First-principles data

a-Si₃N₄ with an areal density of 4.3 per nm² for NH₂ and 4.3 per nm² for NH, reaction RuCpEt(CO)2 → RuC9H10O2* (in which the surface's Si-N bond parts; RuCpEt(CO)2 = dicarbonyl(cyclopentadienyl)(ethyl)ruthenium) at a full inhibitor layer of acetic acid (bound by AcOH + NH2* → C2H3O2* + NH3; 4.3 per nm²), 1.16 nm² slab cell, gas phase at 10 Pa; transition-state theory on HSE06-D3(BJ)//r2SCAN+rVV10 (remark: not checked against measurements; its edge-sharing tetrahedra may be unusually reactive; one patch of a glass that a learned potential made; the slab has a lower form; with estimated vibrations); Arrhenius activation energy Ea with the adsorbed state as initial state, T = 250 °C: 1.70 eV; log10(k/s⁻¹) from the adsorbed state at 250 °C: -6.1; base-10 logarithm of the reverse rate coefficient in s⁻¹ at 250 °C: -1.3; log10(r_fwd / s⁻¹) per site at 250 °C, reverse reaction neglected: -12.9
InGaZnO₄ with an amorphous structure, O atom (bonded to 1 In, 1 Ga and 1 Zn; 2.46 Å from the defect) at an O vacancy holding one H (charge -1; as H on metal; the missing O was bonded to 2 In, 1 Ga and 1 Zn; nearest metals Zn at 1.6 Å, Ga at 2.2 Å, In at 2.4 Å, Ga at 3.1 Å and In at 3.3 Å); LAK on r2SCAN geometries (remark: such values missed their lab check; a learned potential made the glass; metals trap two of the electrons, and in HSE06 such forms are almost never as stable as charge +1); oxygen-17 quadrupolar coupling C_Q: -3.51 MHz
AlNi [Pm3̄m], Co substitutional on Al (Co(Al)); r2SCAN + defect scattering theory (remark: not checked against measurements; the functionals differ widely); dilute-limit defect resistivity per at.%: 3.50 μΩ cm per at.%
reaction Al(EtCp)I* → Al(EtCp)* + I* on Al/Ir-terminated IrAl(110); optB88-vdW//rev-vdW-DF2 (remark: the same calculation in rev-vdW-DF2 missed its lab check; the barrier may be far too high, as the path may not begin at the reactant's lowest pose; no saddle, as the path falls straight to the products); maximum energy along the proposed reaction path, relative to the adsorbed reactant: 0.36 eV
aqueous half-reaction [Ce(SO4)2(H2O)5] + H2O + e⁻ ⇌ [Ce(SO4)2(H2O)6]⁻, ligand, in any protonation state: sulfate; ωB97M-V/SMD//B3LYP-D4 with no outer waters and a literature proton hydration energy (remark: this method missed its lab check; the method's mean absolute error on like measurements is 0.49 V); standard reduction potential vs. SHE: 1.84 V
amorphous phase of In-Ga-Zn-O with 1:3:2 cation stoichiometry, O vacancy holding one H (charge 0; as H on metal; the missing O was bonded to 3 Ga; nearest metals Ga at 1.7 Å, Ga at 2.0 Å, Ga at 2.1 Å, Ga at 3.4 Å and Ga at 3.6 Å); HSE06 on r2SCAN geometries (remark: not checked against measurements; a learned potential made the glass; this form is never the stable one in HSE06); standard deviation of the full EPR spectrum due to In, Ga and H hyperfine splittings: 78.7 mT; rms width of the whole ESR spectrum from In, Ga and H hyperfine coupling with the dominant nucleus omitted: 34.7 mT; PR_spin (fraction of cell, ≈170 atoms): 0.040
isolated system of one neutral phosphorus atom and one neutral chlorine atom, lowest-energy state found, classical scattering from the repulsive branch, Cl incident on P at rest, as a function of laboratory energy; scalar-relativistic r2SCAN (remark: not checked against measurements); nuclear stopping cross-section εn at an incident energy of 214 eV: 345 eV Å²; nuclear stopping cross-section εn at an incident energy of 643 eV: 566 eV Å²; nuclear stopping cross-section εn at an incident energy of 2145 eV: 824 eV Å²; nuclear stopping cross-section εn at an incident energy of 6434 eV: 1040 eV Å²
Si at the Σ5 (210)[001] symmetric tilt grain boundary of Ir (fcc), Ir-site substitution, solute areal density 6.05 nm⁻²; PBEsol + Landauer transport (remark: the same calculation in r2SCAN missed its lab check on pure metals' clean boundaries; the solute changed the boundary's structure; may not be converged); solute-induced increase in specific grain boundary resistance: 0.462 fΩ m²; area-normalized resistance: 0.910 fΩ m²; 1 − T̄ (T̄ = mean electron transmission probability): 65.3 %; conductance per area from the Landauer formula: 0.7176 ×10¹⁵ S/m²
the reaction AlH(Me-amd)* → AlH* + Me-amd* on Cu(111), Me-amd: N,N'-dimethylacetamidinate; r2SCAN+rVV10//rev-vdW-DF2 (remark: the same calculation in rev-vdW-DF2 missed its lab check; DFT didn't follow the whole path); transition-state energy relative to the adsorbed reactant: 1.15 eV
tetragonal O₃PbTi, C interstitial (Cᵢ); r²SCAN; net atomic charge of C from Bader analysis, defect charge state +4: 2.31 e; net atomic charge of C from Bader analysis, defect charge state +2: 1.11 e; net atomic charge of C from Bader analysis, defect charge state 0: 0.18 e; net atomic charge of C from Bader analysis, defect charge state -1: -0.23 e; net atomic charge of C from Bader analysis, defect charge state -2: -0.60 e
reaction Ru(acac)2(CO)2* → Ru(CH3C(O)CHC(CH2)O)(acac)(CO)2* + H* on Ru(0001) precovered with 1.9 acac per nm², 1.59 nm² cell, acac: acetylacetonate; rev-vdW-DF2; C–H distance in the transition state, breaking bond: 1.44 Å; magnitude of the TS imaginary frequency with the slab atoms held fixed: 898 cm-1; net Bader charge on the adsorbate in the activated complex: -1.11 e; zero-point vibrational energy correction to the forward reaction barrier: -0.11 eV
amorphous phase of In-Ga-Zn-O with 4:2:3 cation stoichiometry, H atom (neighbours Ga at 1.59 Å (which has 3 O); nearest O at 2.50 and 2.60 Å) at an O vacancy holding one H (charge 0; as H on metal; the missing O was bonded to 1 In, 1 Ga and 2 Zn; nearest metals In at 1.7 Å, In at 2.2 Å, In at 2.3 Å, Zn at 2.9 Å and Ga at 3.4 Å); HSE06 on r2SCAN geometries (remark: a learned potential made the glass; this form is never the stable one in HSE06); l = 0 component of the spin population in the atom's PAW augmentation sphere: 0.002 electrons
bimolecular oxidative-addition reaction between Ru(CH₂CHCHCH₂)(CO)₂(g) and SiH₂Cl₂(g) producing RuH(CH₂CHCHCH₂)(SiHCl₂)(CO)₂(g); ωB97M-V//ωB97X-D3(BJ); κ_Eck at 100 °C for the highest-lying TS: 1.1; κ_Eck at 200 °C for the highest-lying TS: 1.1; κ_Eck at 300 °C for the highest-lying TS: 1; κ_Eck at 400 °C for the highest-lying TS: 1
amorphous SiO2 with 4.1 OH per nm², reaction O-H* + HfCp(NMe2)3 → O-Hf(C5H5)(NMe2)2* + HNMe2 (HfCp(NMe2)3 = (cyclopentadienyl)tris(dimethylamido)hafnium) at a full inhibitor layer of 2,2,6,6-tetramethyl-3,5-heptanedione (enol) (bound by Hthd + OH* → C11H19O2* + H2O; 1.4 per nm²), 1.45 nm² cell; rev-vdW-DF2//r2SCAN+rVV10 (remark: not checked against measurements; one patch of a glass that a learned potential made; the reference layer relaxed to a lower form; the slab has a lower form); ETS − E(separated reactants): 0.59 eV; reaction barrier from the adsorbed state: 1.38 eV; ΔETS = ETS(with inhibitor) − ETS(without inhibitor), best site on each surface: 2.05 eV; ΔE_rxn (separated reactants → adsorbed products): 0.38 eV; overall reaction energy, separated reactants to separated products: -0.05 eV
isolated system of one neutral ruthenium atom and one neutral iodine atom, lowest electronic state found, relative to the separated-atom limit; scalar-relativistic Hartree-Fock (remark: not checked against measurements); pair interaction energy at an interatomic distance of 1.4 Å: 53.17 eV; pair interaction energy at an interatomic distance of 1.5 Å: 34.93 eV; pair interaction energy at an interatomic distance of 1.6 Å: 22.71 eV; pair interaction energy at an interatomic distance of 1.8 Å: 9.068 eV; pair interaction energy at an interatomic distance of 2 Å: 2.826 eV; pair interaction energy at an interatomic distance of 2.2 Å: -0.030 eV
gas-phase reaction WF5Cl → WF5 + Cl; a collision-limit estimate on ωB97M(2)//PBE0-D3(BJ) (remark: not checked against measurements); upper limit of log10 k∞ (k∞ in s⁻¹) at 200 °C: -17.3; upper limit of log10 k∞ (k∞ in s⁻¹) at 300 °C: -11.2; upper limit of log10 k∞ (k∞ in s⁻¹) at 400 °C: -6.9
bilayer of α-In2Se3-type Ga2Se3 (fourfold side down) in AbBcA CbBaC stacking, site letters run upward through the stack, cations lowercase and anions uppercase; rev-vdW-DF2 (remark: not checked against measurements; rough, as the gap is nearly or fully closed); potential step ΔV (upper minus lower vacuum): -1986.0 mV; interlayer shear phonon frequency with the layers treated as rigid: 12.6 cm-1; ω_LBM (rigid layers): 22.5 cm-1
fluorinated β-Ga2O3(010), with 11.6 F per nm², ligand transfer F* + Ga(CH3)3 → CH3* + GaF(CH3)2, which hands CH3 to a top Ga atom (originally bonded to 3 F and 2 O), 1.37 nm² cell; RPBE//r2SCAN+rVV10 (remark: not checked against measurements; the product has a lower form; the surface is metastable, as it has a lower form); overall reaction energy, separated reactants to separated products: 0.22 eV; desorption energy of the gaseous reaction product: 1.61 eV
zinc-blende AsGa [F4̄3m], W substitutional on Ga (W(Ga)), each chemical potential set to the energy per atom of the pure element; HSE (remark: a hybrid suits this metal reservoir poorly; not checked against measurements); midgap formation energy: 3.57 eV; stable charge state q at midgap EF: 1 e; E_f(q = +1, EF = E_VBM): 2.89 eV; E_f(q = 0, EF = E_VBM): 3.79 eV; E_f(q = -1, EF = E_VBM): 5.10 eV
Si [Fd3̄m], Te dopant at an Si lattice site, 1/2⟨110⟩{001} Lomer edge dislocation,, Burgers vector 1/2⟨110⟩, line along ⟨110⟩, glide plane (001), core structure: 5/7 ring, one defect per 15.4 Å of line; HSE06 on r2SCAN geometries (remark: the same calculation in r2SCAN missed its lab check; the crystal between the cell's cores is strongly sheared); dislocation binding energy for a Fermi level 0.23 eV above the valence band maximum, positive if attractive: 0.54 eV; dislocation binding energy for a Fermi level 0.93 eV above the valence band maximum, positive if attractive: 1.35 eV
a-Ga-Zn-O (cation ratio Ga:Zn = 5:1), Zn atom (bonded to 4 O; 3.85 Å from the defect) at interstitial H (charge -1; as a hydroxyl; nearest metals Zn at 2.4 Å, Ga at 2.4 Å, Ga at 2.9 Å, Ga at 3.1 Å and Ga at 3.6 Å); r²SCAN (remark: not checked against measurements; a learned potential made the glass; metals trap two of the electrons, and in HSE06 such forms are almost never as stable as charge +1; includes a lasting rearrangement of the glass; without the cell's charged background, about 0.2 eV higher per unit of positive charge; with the core hole its sign may differ); Zn 1s BE shift (initial state only) vs. mean Zn BE of the defect-free film: 0.28 eV; initial-state Zn 1s core-level shift (CLS) from the same atom's binding energy in the pristine structure: 0.30 eV
electron-induced dipolar dissociation of gaseous BFBr into F⁻ and BBr⁺; B2GP-PLYP-D3(BJ)//ωB97X-D3(BJ) (remark: not checked against measurements); thermochemical reaction threshold ΔE(0 K): 11.69 eV
the gas-phase reaction Cu(iPrCp)2 → Cu(iPrCp) + iPrCp; a collision-limit estimate on ωB97M(2)//PBE0-D3(BJ) (remark: not checked against measurements; the functionals disagree widely); upper limit of log10 k∞ (k∞ in s⁻¹) at 200 °C: -4.1; upper limit of log10 k∞ (k∞ in s⁻¹) at 300 °C: 0.3; upper limit of log10 k∞ (k∞ in s⁻¹) at 400 °C: 3.3
amorphous In-Ga-Zn oxide (In:Ga:Zn = 2:2:1), O atom (bonded to 1 Ga and 2 Zn; 2.49 Å from the defect) at interstitial H (charge -1; as H on metal; nearest metals Ga at 1.7 Å, Zn at 1.8 Å, Zn at 2.7 Å, Ga at 3.0 Å and Ga at 3.1 Å); LAK on r2SCAN geometries (remark: such values missed their lab check; a learned potential made the glass; usually not the lowest form at this charge); oxygen-17 quadrupolar coupling C_Q: 4.08 MHz